crystal & symmetry & functional & result \\
\hline
chromium diphosphide & Pnnm, orthorhombic & r2SCAN+rVV10 & ρ_calc 4.21 g/cm3; atomisation energy per atom 4.05 eV per atom \\
Al2HfO5 & P2/m & DD-r2SCANH with spin-orbit coupling & computed band gap Eg 6.95 eV \\
YAgSe2 & P-421m & r2SCAN+rVV10 & enthalpy of formation -1.43 eV per atom \\
lithium zinc germanate & Pmn2_1, orthorhombic & r2SCAN & ρ_calc 4.19 g/cm3; ΔE vs. competing phases -34 meV atom⁻¹; atomisation energy per atom 4.53 eV per atom \\